Relaxed structures from a DFT study of the etch step (*C)3CH + HCl(g) → (*C)2CHCl + *CH (HCl breaking the C-C back bond) on diamond(111), with one H on each top C atom

They can include metastable forms, forms that only their symmetry keeps from distorting, and reference structures, such as a clean host or a free molecule. Many lattices were held, and may come from another functional. Learned potentials proposed many of the starting structures, and made any amorphous part.

A slab (96 C, 1 Cl and 33 H atoms), relaxed in r2SCAN+rVV10 with the first 48 atoms held:
130
Lattice="10.0616 0 0 -5.0308 8.7136 0 0 0 22.5" pbc="T T F"
H 1.258 0.726 6
H 3.773 0.726 6
H 6.288 0.726 6
H 8.804 0.726 6
H 0 2.905 6
H 2.515 2.905 6
H 5.031 2.905 6
H 7.546 2.905 6
H -1.258 5.083 6
H 1.258 5.083 6
H 3.773 5.083 6
H 6.288 5.083 6
H -2.515 7.261 6
H 0 7.261 6
H 2.515 7.261 6
H 5.031 7.261 6
C 1.258 0.726 7.101
C 3.773 0.726 7.101
C 6.288 0.726 7.101
C 8.804 0.726 7.101
C 0 2.905 7.101
C 2.515 2.905 7.101
C 5.031 2.905 7.101
C 7.546 2.905 7.101
C -1.258 5.083 7.101
C 1.258 5.083 7.101
C 3.773 5.083 7.101
C 6.288 5.083 7.101
C -2.515 7.261 7.101
C 0 7.261 7.101
C 2.515 7.261 7.101
C 5.031 7.261 7.101
C 0 0 7.615
C 2.515 0 7.615
C 5.031 0 7.615
C 7.546 0 7.615
C -1.258 2.178 7.615
C 1.258 2.178 7.615
C 3.773 2.178 7.615
C 6.288 2.178 7.615
C -2.515 4.357 7.615
C 0 4.357 7.615
C 2.515 4.357 7.615
C 5.031 4.357 7.615
C -3.773 6.535 7.615
C -1.258 6.535 7.615
C 1.258 6.535 7.615
C 3.773 6.535 7.615
C 0 0 9.154
C 2.515 0 9.154
C 5.031 0 9.154
C 7.546 0 9.154
C -1.258 2.179 9.154
C 1.258 2.178 9.154
C 3.773 2.179 9.154
C 6.288 2.179 9.154
C -2.516 4.357 9.154
C 0 4.357 9.154
C 2.516 4.357 9.154
C 5.031 4.357 9.154
C -3.773 6.535 9.154
C -1.258 6.536 9.154
C 1.258 6.536 9.154
C 3.773 6.536 9.154
C 0 1.452 9.666
C 2.516 1.452 9.666
C 5.031 1.452 9.666
C 7.546 1.452 9.666
C -1.258 3.631 9.666
C 1.258 3.631 9.666
C 3.773 3.631 9.666
C 6.289 3.631 9.666
C -2.515 5.809 9.667
C 0 5.809 9.666
C 2.516 5.809 9.665
C 5.031 5.809 9.667
C -3.773 7.988 9.667
C -1.258 7.988 9.666
C 1.258 7.988 9.666
C 3.773 7.988 9.666
C 0 1.452 11.213
C 2.515 1.452 11.213
C 5.031 1.453 11.214
C 7.546 1.453 11.214
C -1.258 3.631 11.213
C 1.258 3.63 11.214
C 3.773 3.631 11.213
C 6.288 3.631 11.214
C -2.516 5.81 11.214
C -0.001 5.81 11.213
C 2.516 5.81 11.213
C 5.031 5.81 11.214
C -3.773 7.988 11.214
C -1.258 7.988 11.214
C 1.258 7.988 11.213
C 3.773 7.988 11.214
C 1.258 0.727 11.701
C 3.773 0.727 11.701
C 6.289 0.727 11.702
C 8.804 0.727 11.702
C -0.001 2.904 11.7
C 2.516 2.904 11.7
C 5.031 2.905 11.701
C 7.546 2.905 11.701
C -1.258 5.083 11.701
C 1.258 5.084 11.695
C 3.773 5.083 11.701
C 6.289 5.083 11.702
C -2.515 7.262 11.702
C 0 7.262 11.701
C 2.516 7.262 11.701
C 5.031 7.262 11.702
H 1.258 0.729 12.808
H 3.771 0.728 12.808
H 6.289 0.727 12.808
H 8.806 0.728 12.808
H -0.006 2.897 12.806
H 2.521 2.898 12.806
H 5.031 2.905 12.808
H 7.546 2.904 12.808
H -1.258 5.082 12.808
H 1.258 5.097 12.805
H 3.774 5.082 12.808
H 6.288 5.083 12.808
H -2.516 7.262 12.808
H -0.001 7.263 12.807
H 2.516 7.263 12.807
H 5.031 7.262 12.808
H 1.255 4.026 14.498
Cl 1.277 3.452 15.645

A slab (96 C, 1 Cl and 33 H atoms), relaxed in r2SCAN+rVV10 with the first 48 atoms held:
130
Lattice="10.0616 0 0 -5.0308 8.7136 0 0 0 22.5" pbc="T T F"
H 1.258 0.726 6
H 3.773 0.726 6
H 6.288 0.726 6
H 8.804 0.726 6
H 0 2.905 6
H 2.515 2.905 6
H 5.031 2.905 6
H 7.546 2.905 6
H -1.258 5.083 6
H 1.258 5.083 6
H 3.773 5.083 6
H 6.288 5.083 6
H -2.515 7.261 6
H 0 7.261 6
H 2.515 7.261 6
H 5.031 7.261 6
C 1.258 0.726 7.101
C 3.773 0.726 7.101
C 6.288 0.726 7.101
C 8.804 0.726 7.101
C 0 2.905 7.101
C 2.515 2.905 7.101
C 5.031 2.905 7.101
C 7.546 2.905 7.101
C -1.258 5.083 7.101
C 1.258 5.083 7.101
C 3.773 5.083 7.101
C 6.288 5.083 7.101
C -2.515 7.261 7.101
C 0 7.261 7.101
C 2.515 7.261 7.101
C 5.031 7.261 7.101
C 0 0 7.615
C 2.515 0 7.615
C 5.031 0 7.615
C 7.546 0 7.615
C -1.258 2.178 7.615
C 1.258 2.178 7.615
C 3.773 2.178 7.615
C 6.288 2.178 7.615
C -2.515 4.357 7.615
C 0 4.357 7.615
C 2.515 4.357 7.615
C 5.031 4.357 7.615
C -3.773 6.535 7.615
C -1.258 6.535 7.615
C 1.258 6.535 7.615
C 3.773 6.535 7.615
C 0 0 9.154
C 2.516 0 9.154
C 5.031 0 9.154
C 7.546 0 9.154
C -1.257 2.178 9.154
C 1.258 2.178 9.154
C 3.773 2.178 9.154
C 6.288 2.179 9.154
C -2.515 4.357 9.154
C 0 4.357 9.154
C 2.516 4.357 9.154
C 5.031 4.357 9.154
C -3.773 6.535 9.155
C -1.258 6.535 9.154
C 1.258 6.536 9.154
C 3.773 6.535 9.154
C 0 1.452 9.666
C 2.516 1.452 9.666
C 5.031 1.452 9.667
C 7.546 1.452 9.667
C -1.257 3.631 9.666
C 1.258 3.631 9.666
C 3.773 3.631 9.666
C 6.289 3.631 9.667
C -2.515 5.809 9.667
C 0 5.809 9.666
C 2.515 5.809 9.666
C 5.031 5.809 9.667
C -3.773 7.987 9.667
C -1.257 7.987 9.667
C 1.258 7.988 9.667
C 3.773 7.987 9.667
C 0 1.451 11.213
C 2.516 1.452 11.214
C 5.031 1.452 11.214
C 7.546 1.452 11.214
C -1.258 3.631 11.213
C 1.258 3.631 11.214
C 3.774 3.631 11.213
C 6.289 3.631 11.214
C -2.515 5.809 11.215
C -0.001 5.81 11.213
C 2.516 5.81 11.213
C 5.031 5.809 11.215
C -3.773 7.987 11.215
C -1.258 7.987 11.214
C 1.258 7.988 11.214
C 3.773 7.988 11.214
C 1.258 0.726 11.702
C 3.774 0.726 11.702
C 6.289 0.726 11.702
C 8.804 0.726 11.702
C -0.001 2.904 11.699
C 2.517 2.904 11.698
C 5.031 2.905 11.702
C 7.546 2.904 11.702
C -1.258 5.083 11.702
C 1.258 5.084 11.697
C 3.773 5.083 11.701
C 6.289 5.083 11.702
C -2.515 7.261 11.702
C 0 7.261 11.702
C 2.515 7.262 11.701
C 5.031 7.262 11.703
H 1.257 0.727 12.808
H 3.773 0.726 12.808
H 6.289 0.726 12.809
H 8.804 0.726 12.808
H -0.009 2.899 12.806
H 2.526 2.898 12.806
H 5.031 2.905 12.808
H 7.547 2.905 12.808
H -1.257 5.082 12.809
H 1.257 5.095 12.806
H 3.772 5.083 12.808
H 6.289 5.082 12.808
H -2.516 7.26 12.808
H 0.001 7.261 12.809
H 2.515 7.262 12.808
H 5.031 7.263 12.809
H 1.339 3.702 14.456
Cl 1.222 3.567 15.726

A slab (96 C, 1 Cl and 33 H atoms), relaxed in r2SCAN+rVV10 with the first 48 atoms held:
130
Lattice="10.0616 0 0 -5.0308 8.7136 0 0 0 22.5" pbc="T T F"
H 1.258 0.726 6
H 3.773 0.726 6
H 6.288 0.726 6
H 8.804 0.726 6
H 0 2.905 6
H 2.515 2.905 6
H 5.031 2.905 6
H 7.546 2.905 6
H -1.258 5.083 6
H 1.258 5.083 6
H 3.773 5.083 6
H 6.288 5.083 6
H -2.515 7.261 6
H 0 7.261 6
H 2.515 7.261 6
H 5.031 7.261 6
C 1.258 0.726 7.101
C 3.773 0.726 7.101
C 6.288 0.726 7.101
C 8.804 0.726 7.101
C 0 2.905 7.101
C 2.515 2.905 7.101
C 5.031 2.905 7.101
C 7.546 2.905 7.101
C -1.258 5.083 7.101
C 1.258 5.083 7.101
C 3.773 5.083 7.101
C 6.288 5.083 7.101
C -2.515 7.261 7.101
C 0 7.261 7.101
C 2.515 7.261 7.101
C 5.031 7.261 7.101
C 0 0 7.615
C 2.515 0 7.615
C 5.031 0 7.615
C 7.546 0 7.615
C -1.258 2.178 7.615
C 1.258 2.178 7.615
C 3.773 2.178 7.615
C 6.288 2.178 7.615
C -2.515 4.357 7.615
C 0 4.357 7.615
C 2.515 4.357 7.615
C 5.031 4.357 7.615
C -3.773 6.535 7.615
C -1.258 6.535 7.615
C 1.258 6.535 7.615
C 3.773 6.535 7.615
C 0 0 9.154
C 2.516 -0.001 9.154
C 5.031 0 9.154
C 7.546 0.001 9.154
C -1.257 2.179 9.154
C 1.258 2.178 9.154
C 3.773 2.178 9.154
C 6.289 2.179 9.154
C -2.515 4.357 9.154
C 0 4.357 9.154
C 2.516 4.357 9.154
C 5.031 4.357 9.154
C -3.773 6.535 9.154
C -1.258 6.535 9.154
C 1.258 6.536 9.154
C 3.773 6.535 9.154
C 0 1.452 9.666
C 2.516 1.452 9.666
C 5.031 1.452 9.667
C 7.546 1.453 9.667
C -1.257 3.631 9.666
C 1.258 3.631 9.666
C 3.773 3.631 9.666
C 6.289 3.631 9.667
C -2.515 5.809 9.667
C 0 5.809 9.666
C 2.515 5.809 9.666
C 5.031 5.809 9.667
C -3.773 7.987 9.667
C -1.257 7.987 9.667
C 1.258 7.988 9.667
C 3.773 7.987 9.666
C 0 1.451 11.213
C 2.516 1.451 11.213
C 5.031 1.452 11.214
C 7.546 1.452 11.214
C -1.258 3.631 11.213
C 1.258 3.631 11.214
C 3.774 3.631 11.213
C 6.289 3.631 11.214
C -2.515 5.809 11.215
C -0.001 5.809 11.213
C 2.516 5.81 11.213
C 5.031 5.809 11.215
C -3.773 7.987 11.215
C -1.258 7.987 11.214
C 1.257 7.988 11.214
C 3.773 7.988 11.214
C 1.258 0.726 11.702
C 3.774 0.726 11.702
C 6.289 0.726 11.702
C 8.804 0.726 11.702
C 0 2.904 11.699
C 2.517 2.904 11.698
C 5.031 2.905 11.702
C 7.546 2.904 11.702
C -1.258 5.082 11.702
C 1.258 5.084 11.698
C 3.773 5.083 11.701
C 6.289 5.083 11.702
C -2.515 7.261 11.702
C 0 7.261 11.702
C 2.516 7.262 11.701
C 5.031 7.262 11.703
H 1.258 0.727 12.808
H 3.772 0.727 12.809
H 6.289 0.726 12.809
H 8.804 0.726 12.808
H -0.008 2.9 12.806
H 2.526 2.899 12.806
H 5.031 2.905 12.808
H 7.546 2.905 12.808
H -1.258 5.082 12.808
H 1.257 5.094 12.806
H 3.772 5.083 12.808
H 6.289 5.082 12.808
H -2.516 7.26 12.808
H 0.001 7.261 12.809
H 2.516 7.262 12.808
H 5.031 7.263 12.809
H 1.362 3.663 14.524
Cl 1.225 3.5 15.788

A slab (96 C, 1 Cl and 33 H atoms), relaxed in r2SCAN+rVV10 with the first 48 atoms held:
130
Lattice="10.0616 0 0 -5.0308 8.7136 0 0 0 22.5" pbc="T T F"
H 1.258 0.726 6
H 3.773 0.726 6
H 6.288 0.726 6
H 8.804 0.726 6
H 0 2.905 6
H 2.515 2.905 6
H 5.031 2.905 6
H 7.546 2.905 6
H -1.258 5.083 6
H 1.258 5.083 6
H 3.773 5.083 6
H 6.288 5.083 6
H -2.515 7.261 6
H 0 7.261 6
H 2.515 7.261 6
H 5.031 7.261 6
C 1.258 0.726 7.101
C 3.773 0.726 7.101
C 6.288 0.726 7.101
C 8.804 0.726 7.101
C 0 2.905 7.101
C 2.515 2.905 7.101
C 5.031 2.905 7.101
C 7.546 2.905 7.101
C -1.258 5.083 7.101
C 1.258 5.083 7.101
C 3.773 5.083 7.101
C 6.288 5.083 7.101
C -2.515 7.261 7.101
C 0 7.261 7.101
C 2.515 7.261 7.101
C 5.031 7.261 7.101
C 0 0 7.615
C 2.515 0 7.615
C 5.031 0 7.615
C 7.546 0 7.615
C -1.258 2.178 7.615
C 1.258 2.178 7.615
C 3.773 2.178 7.615
C 6.288 2.178 7.615
C -2.515 4.357 7.615
C 0 4.357 7.615
C 2.515 4.357 7.615
C 5.031 4.357 7.615
C -3.773 6.535 7.615
C -1.258 6.535 7.615
C 1.258 6.535 7.615
C 3.773 6.535 7.615
C 0 0 9.154
C 2.515 0 9.154
C 5.031 0 9.154
C 7.546 0 9.154
C -1.258 2.178 9.154
C 1.258 2.178 9.154
C 3.773 2.178 9.154
C 6.289 2.178 9.154
C -2.516 4.357 9.154
C 0 4.357 9.154
C 2.516 4.357 9.154
C 5.031 4.357 9.154
C -3.773 6.535 9.154
C -1.258 6.535 9.154
C 1.258 6.535 9.154
C 3.773 6.535 9.154
C 0 1.452 9.667
C 2.516 1.452 9.666
C 5.031 1.452 9.666
C 7.546 1.452 9.666
C -1.258 3.63 9.666
C 1.258 3.631 9.666
C 3.773 3.63 9.666
C 6.289 3.631 9.666
C -2.516 5.809 9.666
C 0 5.809 9.666
C 2.516 5.809 9.666
C 5.031 5.809 9.666
C -3.773 7.987 9.667
C -1.258 7.988 9.666
C 1.258 7.988 9.666
C 3.773 7.988 9.667
C 0 1.452 11.214
C 2.516 1.452 11.213
C 5.031 1.452 11.213
C 7.546 1.452 11.213
C -1.258 3.63 11.213
C 1.258 3.629 11.213
C 3.774 3.63 11.213
C 6.289 3.631 11.213
C -2.516 5.809 11.213
C -0.001 5.809 11.214
C 2.517 5.809 11.213
C 5.031 5.809 11.213
C -3.773 7.987 11.214
C -1.258 7.988 11.213
C 1.258 7.988 11.213
C 3.774 7.987 11.214
C 1.258 0.726 11.702
C 3.773 0.726 11.702
C 6.289 0.726 11.701
C 8.804 0.726 11.702
C 0 2.905 11.701
C 2.516 2.904 11.701
C 5.031 2.904 11.701
C 7.546 2.904 11.701
C -1.259 5.082 11.7
C 1.258 5.083 11.695
C 3.774 5.083 11.701
C 6.289 5.083 11.701
C -2.515 7.261 11.702
C 0 7.262 11.7
C 2.515 7.261 11.701
C 5.031 7.261 11.702
H 1.258 0.726 12.808
H 3.774 0.725 12.808
H 6.289 0.728 12.807
H 8.803 0.727 12.808
H 0 2.905 12.808
H 2.517 2.903 12.807
H 5.031 2.904 12.807
H 7.545 2.903 12.806
H -1.267 5.079 12.806
H 1.27 5.076 12.805
H 3.775 5.082 12.807
H 6.29 5.083 12.807
H -2.514 7.26 12.808
H -0.002 7.271 12.806
H 2.515 7.262 12.808
H 5.031 7.261 12.808
H 0.326 5.632 14.496
Cl -0.136 5.894 15.664

A slab (96 C, 1 Cl and 33 H atoms), relaxed in r2SCAN+rVV10 with the first 48 atoms held:
130
Lattice="10.0616 0 0 -5.0308 8.7136 0 0 0 22.5" pbc="T T F"
H 1.258 0.726 6
H 3.773 0.726 6
H 6.288 0.726 6
H 8.804 0.726 6
H 0 2.904 6
H 2.515 2.904 6
H 5.031 2.904 6
H 7.546 2.904 6
H -1.258 5.083 6
H 1.258 5.083 6
H 3.773 5.083 6
H 6.288 5.083 6
H -2.515 7.261 6
H 0 7.261 6
H 2.515 7.261 6
H 5.031 7.261 6
C 1.258 0.726 7.101
C 3.773 0.726 7.101
C 6.288 0.726 7.101
C 8.804 0.726 7.101
C 0 2.904 7.101
C 2.515 2.904 7.101
C 5.031 2.904 7.101
C 7.546 2.904 7.101
C -1.258 5.083 7.101
C 1.258 5.083 7.101
C 3.773 5.083 7.101
C 6.288 5.083 7.101
C -2.515 7.261 7.101
C 0 7.261 7.101
C 2.515 7.261 7.101
C 5.031 7.261 7.101
C 0 0 7.614
C 2.515 0 7.614
C 5.031 0 7.614
C 7.546 0 7.614
C -1.258 2.178 7.614
C 1.258 2.178 7.614
C 3.773 2.178 7.614
C 6.288 2.178 7.614
C -2.515 4.357 7.614
C 0 4.357 7.614
C 2.515 4.357 7.614
C 5.031 4.357 7.614
C -3.773 6.535 7.614
C -1.258 6.535 7.614
C 1.258 6.535 7.614
C 3.773 6.535 7.614
C 0 0 9.153
C 2.515 0 9.153
C 5.031 0 9.154
C 7.546 0 9.154
C -1.258 2.178 9.154
C 1.257 2.178 9.154
C 3.773 2.178 9.154
C 6.288 2.178 9.154
C -2.516 4.357 9.154
C -0.001 4.357 9.153
C 2.515 4.357 9.154
C 5.031 4.357 9.154
C -3.773 6.535 9.154
C -1.258 6.535 9.154
C 1.258 6.535 9.154
C 3.773 6.535 9.154
C 0 1.452 9.666
C 2.515 1.452 9.666
C 5.031 1.452 9.666
C 7.546 1.452 9.666
C -1.258 3.631 9.666
C 1.257 3.63 9.665
C 3.773 3.631 9.666
C 6.288 3.631 9.666
C -2.516 5.809 9.666
C 0 5.809 9.665
C 2.515 5.809 9.665
C 5.031 5.809 9.666
C -3.773 7.988 9.666
C -1.258 7.988 9.666
C 1.257 7.988 9.666
C 3.773 7.988 9.665
C 0 1.452 11.213
C 2.515 1.452 11.212
C 5.03 1.452 11.213
C 7.546 1.452 11.213
C -1.258 3.631 11.213
C 1.257 3.629 11.212
C 3.773 3.631 11.213
C 6.288 3.631 11.213
C -2.516 5.809 11.213
C -0.001 5.81 11.213
C 2.516 5.81 11.213
C 5.031 5.809 11.213
C -3.773 7.987 11.213
C -1.259 7.988 11.212
C 1.257 7.988 11.212
C 3.774 7.988 11.212
C 1.257 0.726 11.701
C 3.773 0.726 11.701
C 6.288 0.726 11.701
C 8.804 0.726 11.701
C -0.001 2.904 11.7
C 2.515 2.904 11.7
C 5.031 2.904 11.701
C 7.546 2.904 11.701
C -1.258 5.083 11.701
C 1.257 5.083 11.695
C 3.773 5.083 11.701
C 6.288 5.083 11.701
C -2.516 7.262 11.701
C -0.001 7.262 11.699
C 2.516 7.262 11.699
C 5.031 7.262 11.701
H 1.258 0.726 12.807
H 3.771 0.727 12.806
H 6.288 0.725 12.807
H 8.803 0.725 12.807
H 0 2.903 12.807
H 2.515 2.902 12.806
H 5.031 2.904 12.807
H 7.546 2.904 12.807
H -1.258 5.084 12.808
H 1.257 5.072 12.805
H 3.773 5.083 12.808
H 6.288 5.083 12.807
H -2.516 7.262 12.806
H -0.006 7.267 12.805
H 2.522 7.267 12.805
H 5.031 7.262 12.806
H 1.297 6.202 14.511
Cl 1.226 6.776 15.656
